trivalent Si (one dangling bond, neighbors Ge, O and Si) near the interface between SiO2 and (001)-oriented Si0.5Ge0.5 epitaxially strained to Si, 0.7 Å into the Si0.5Ge0.5 from interface 2, total charge 0, reaction: Si-H + H′2 → Si-H′ + HH′ | RPBE (remark: one path at one site in one model; the products have a lower arrangement; the same calculation in HSE06 missed its lab check) | energy of the final state relative to the neutral passivated site alone and H2 in the gas: 1.10 eV
N-Si2 dangling bond near the polar Al0.25Ga0.75N/Si3N4 interfaces, 2.4 Å into the amorphous Si3N4 from interface 2, the N face, (000-1), of Al0.25Ga0.75N against Si3N4, total charge 0, reaction: N-H + H′2 → N-H′ + HH′ | r2SCAN (remark: one path at one site in one model; an end point may not be fully relaxed; the path dips below its end; not checked against measurements) | energy of the final state relative to the neutral passivated site alone and H2 in the gas: 0.35 eV